Calculated properties

Compound	Case	Method	Remark	Energy change on adsorption of the intact molecule (negative if bound) [eV]
bare TiN(100)	MoCl5 adsorbed on a full inhibitor layer of p-toluidine (bound by toluidine → C7H8N* + ½ H2; 5.6 per nm²), less one molecule per cell,, 1.78 nm² cell	rev-vdW-DF2//r2SCAN+rVV10	not checked against measurements; the adsorbed precursor is ionized, so this holds only at about one per cell	-1.10
Mo(110) (clean surface)	MoO2Cl2 adsorbed on a full inhibitor layer of pyridine (bound by pyridine → C5H4N* + ½ H2; 4.6 per nm²), cell footprint 1.54 nm²	rev-vdW-DF2//r2SCAN+rVV10	not checked against measurements; it binds more strongly between the inhibitors; the adsorbed precursor is ionized, so this holds only at about one per cell	-1.03
Ru(0001) (clean surface)	tricarbonyl(trimethylenemethane)ruthenium adsorbed on a full inhibitor layer of butylamine (bound by BuNH2 → C4H10N* + ½ H2; 2.5 per nm²), cell footprint 1.57 nm²	rev-vdW-DF2//r2SCAN+rVV10	not checked against measurements; it binds more strongly between the inhibitors	-0.53
bare amorphous Al2O3 surface	tricarbonyl(trimethylenemethane)ruthenium adsorbed on a full inhibitor layer of aniline (bound by aniline → C6H6N* + H*; 2.7 per nm²), cell footprint 1.11 nm²	rev-vdW-DF2//r2SCAN+rVV10	not checked against measurements; one patch of a glass that a learned potential made	-0.87
amorphous HfO2 with 6.7 OH per nm², carrying the product of O-H* + MoOF4 → O-MoOF3* + HF	H2 adsorbed, 1.19 nm² cell	rev-vdW-DF2//r2SCAN+rVV10	not checked against measurements; one patch of a glass that a learned potential made; the precursor's own reaction is doubtful	-0.08
Cu(110) (clean surface)	MoO2Cl2 adsorbed on a full inhibitor layer of aniline (bound by aniline → C6H6N* + ½ H2; 3.7 per nm²), cell footprint 1.08 nm²	optB88-vdW//r2SCAN+rVV10	not checked against measurements; it binds more strongly between the inhibitors	-0.79
amorphous InGaZnO4 with 6.9 OH per nm²	MoOCl4 adsorbed, 1.16 nm² cell	ωB97M-V//r2SCAN+rVV10	not checked against measurements; includes a rearrangement of the surface; one patch of a glass that a learned potential made; the adsorbed molecule has a nearly broken bond; the slab has a lower form	-2.69
amorphous Si3N4 with 4.3 × 10¹⁴ F/cm² and 4.3 × 10¹⁴ NH/cm²	tetrakis(ethylmethylamido)hafnium adsorbed, cell footprint 1.16 nm²	r2SCAN+rVV10	not checked against measurements; crowded by its periodic images; one patch of a glass that a learned potential made; the slab has a lower form	-1.31
monoclinic ZrO2(-111), hydroxylated (4.5 bridging OH per nm²)	tetrakis(dimethylamido)zirconium adsorbed on a full inhibitor layer of butanethiol (bound by BuSH + OH* → C4H9S* + H2O; 3.0 per nm²), cell footprint 1.33 nm²	rev-vdW-DF2//r2SCAN+rVV10	not checked against measurements	-0.71
clean c-TaN(100), distorted	tetrakis(dimethylamido)hafnium adsorbed on a full inhibitor layer of ethanol (bound by EtOH → C2H5O* + ½ H2; 7.8 per nm²), cell footprint 1.54 nm²	optB88-vdW//r2SCAN+rVV10	not checked against measurements; its electronic state is in doubt; the ideal slab's distortion is peculiar to this cell	-0.78
bare W(110)	(tert-butylimido)tris(dimethylamido)tantalum adsorbed on a full inhibitor layer of butanethiol (bound by BuSH → C4H9S* + ½ H2; 6.1 per nm²), less one molecule per cell,, 1.48 nm² cell	optB88-vdW//r2SCAN+rVV10	not checked against measurements; the reference layer relaxed to a lower form	-0.97
hydroxylated wurtzite ZnO(0001), with 5.6 bridging OH per nm²	HfCl4 adsorbed on a full inhibitor layer of aniline (bound by aniline + OH* → C6H6N* + H2O; 4.9 per nm²), 1.44 nm² cell	optB88-vdW//r2SCAN+rVV10	not checked against measurements; the polar slab has an unscreened field	-0.55
Si(110), with one H on each top Si atom	tricarbonyl(trimethylenemethane)ruthenium adsorbed, 1.25 nm² cell	ωB97M-V//r2SCAN+rVV10	not checked against measurements	-0.44
amorphous TiO2 with 4.1 OH per nm², carrying the product of O-H* + Ru(C6H6)(chd) → O-Ru(C6H6)(chd·H)*	H2 adsorbed, 1.46 nm² cell	r2SCAN+rVV10	not checked against measurements; one patch of a glass that a learned potential made	-0.10
amorphous SiO2 surface with an OH density of 4.1 nm⁻²	tricarbonyl(trimethylenemethane)ruthenium adsorbed on a full inhibitor layer of phenylphosphonic acid (bound by PhPO3H2 + OH* → PC6H6O3* + H2O; 3.4 per nm²), cell footprint 1.45 nm²	r2SCAN+rVV10	not checked against measurements; one patch of a glass that a learned potential made; the slab has a lower form	-0.58
disordered RuO2 layer on Ru(0001), with 3.8 OH per nm² (a model of ruthenium's native oxide), carrying the product of O-H* + MoF6 → O-MoF5* + HF	H2 adsorbed, cell footprint 1.57 nm²	r2SCAN+rVV10	not checked against measurements; one patch of a glass that a learned potential made; the precursor's own reaction is doubtful	-0.16